Computed values

Ir2Ga9 (Pc) by DFT-r2SCAN → second-order elastic constant C46 -9.6 GPa